First-principles data

DFT-PBEsol run on cubic LaAg5 (space group No. 216) (remark: without LO-TO splitting) finished: highest zone-center phonon = 242 cm⁻¹
SevenNet-0 (machine-learned potential) run on hexagonal YCu3B2 (space group No. 191) finished: formation energy = -0.1 eV per atom